Calculated properties

We ran PBEsol+DMFT on Rb3RhO4 (I4/mmm) (-3% uniaxial strain along [100], other dimensions held) (remark: doubtful: the differences between the cells may be largely numerical noise or rounding) and found that its largest persistent d-electron local moment in the paramagnet is 0.641 Bohr magnetons.